Computed values

the reactant complex of the gas-phase ligand exchange NbH3Cp2 + Al(CH3)3 → NbH3(CH3)Cp + Al(CH3)2Cp, singlet by ωB97X-D3(BJ) -> Al-C distance (bond that the reaction forms) 3.33 Å, Al-C Mayer bond order (bond that the reaction forms) 0.00
transition state of the gas-phase ligand exchange Pt(MeCp)(CH3)3 + Al(C2H5)3 → Pt(C2H5)(MeCp)(CH3)2 + Al(C2H5)2(CH3), singlet path, step 2 of 2 by ωB97X-D3(BJ) -> Al-C distance (bond that the reaction forms) 1.99 Å, Al-C Mayer bond order (bond that the reaction forms) 0.92
transition state of the gas-phase reaction Al(CH3CH(CH3)O)(CH3)2 + Si(NH2)(OSiH3)3 → Al(CH3CH(CH3)O)(CH3)(NH2) + Si(CH3)(OSiH3)3, singlet path; second reactant: a molecular model of an amino group on oxide; surface modeled: silicon oxynitride by ωB97X-D3(BJ) -> Al-C distance (breaking bond) 2.16 Å, Al-C Mayer bond order (breaking bond) 0.47, Si-N distance (breaking bond) 1.95 Å, Si-N Mayer bond order (breaking bond) 0.81, Al-N distance (forming bond) 1.89 Å, Al-N Mayer bond order (forming bond) 0.77
intermediate of the gas-phase ligand exchange Ti(N(CH3)2)3Cp + AlH3 → TiH(N(CH3)2)3 + AlH2Cp, singlet, with both the old and the new bonds by ωB97X-D3(BJ) -> Al-C distance (bond that the reaction forms) 2.08 Å, Al-C Mayer bond order (bond that the reaction forms) 0.91
the transition state of the gas-phase protolysis Al(CH3)2Cl + HN(CH3)2 → Al(N(CH3)2)(CH3)Cl + CH4, singlet path by ωB97X-D3(BJ) -> Al-C distance (breaking bond) 2.16 Å, Al-C Mayer bond order (breaking bond) 0.60, H-N distance (breaking bond) 1.38 Å, H-N Mayer bond order (breaking bond) 0.32, Al-N distance (forming bond) 1.89 Å, Al-N Mayer bond order (forming bond) 0.70
the reactant complex of the gas-phase protolysis Al(CH3CH(CH3)O)(CH3)2 + CH3SH → Al(CH3CH(CH3)O)(CH3S)(CH3) + CH4, singlet by ωB97X-D3(BJ) -> Al-C distance (bond that the reaction breaks) 1.96 Å, Al-C Mayer bond order (bond that the reaction breaks) 1.08, H-S distance (bond that the reaction breaks) 1.34 Å, H-S Mayer bond order (bond that the reaction breaks) 0.95, Al-S distance (bond that the reaction forms) 2.52 Å, Al-S Mayer bond order (bond that the reaction forms) 0.43
the gas-phase protolysis AlH(CH3)(OH) + H2O → AlH(OH)2 + CH4 by ωB97X-D3(BJ) -> Al-C distance (reacting bond in the first reactant) 1.94 Å, Al-C Mayer bond order (reacting bond in the first reactant) 1.09, Hirshfeld charge on the Al in the first reactant 0.59 e, H-O distance (reacting bond in the second reactant) 0.96 Å, H-O Mayer bond order (reacting bond in the second reactant) 1.00
the transition state of the gas-phase ligand exchange Al(C2H5)3 + SiCl(CH3)3 → Al(C2H5)2Cl + Si(CH2CH3)(CH3)3, singlet path by ωB97X-D3(BJ) -> Al-C distance (breaking bond) 2.03 Å, Al-C Mayer bond order (breaking bond) 0.71, Si-Cl distance (breaking bond) 2.43 Å, Si-Cl Mayer bond order (breaking bond) 0.54, Al-Cl distance (forming bond) 2.27 Å, Al-Cl Mayer bond order (forming bond) 0.63
pre-reaction complex of the gas-phase ligand exchange Al(CH<sub>3</sub>)<sub>2</sub>Cl + SiCl(CH<sub>3</sub>)<sub>3</sub> → Al(CH<sub>3</sub>)Cl<sub>2</sub> + Si(CH<sub>3</sub>)<sub>4</sub>, singlet by ωB97X-D3(BJ) -> Al-C distance (bond that the reaction breaks) 1.95 Å, Al-C Mayer bond order (bond that the reaction breaks) 1.09, Si-Cl distance (bond that the reaction breaks) 2.14 Å, Si-Cl Mayer bond order (bond that the reaction breaks) 0.86, Al-Cl distance (bond that the reaction forms) 2.50 Å, Al-Cl Mayer bond order (bond that the reaction forms) 0.38
gaseous AlMe2(hmds)⁻, doublet, anion of: (bis(trimethylsilyl)amido)dimethylaluminium by ωB97X-D3(BJ) (remark: the ion is at best metastable) -> Al-C distance (center to ligand) 2.010 Å, Al-N distance 1.917 Å, C-Al-C angle 113 degrees, smallest C-Al-N angle 109 degrees, largest C-Al-N angle 112 degrees
gas-phase protolysis Al(CH<sub>3</sub>CH(CH<sub>3</sub>)O)(CH<sub>3</sub>O)(CH<sub>3</sub>) + CH<sub>3</sub>OH → Al(CH<sub>3</sub>CH(CH<sub>3</sub>)O)(CH<sub>3</sub>O)<sub>2</sub> + CH<sub>4</sub> by ωB97X-D3(BJ) -> Al-C distance (reacting bond in the first reactant) 1.94 Å, Al-C Mayer bond order (reacting bond in the first reactant) 1.12, Hirshfeld charge on the Al in the first reactant 0.64 e, H-O distance (reacting bond in the second reactant) 0.96 Å, H-O Mayer bond order (reacting bond in the second reactant) 0.98
reactant complex of the gas-phase ligand exchange Ru(EtCp)(dmpd) + AlCl3 → Ru(EtCp)Cl + Al(dmpd)Cl2, singlet; dmpd: 2,4-dimethylpentadienyl by ωB97X-D3(BJ) -> Al-C distance (bond that the reaction forms) 2.64 Å, Al-C Mayer bond order (bond that the reaction forms) 0.28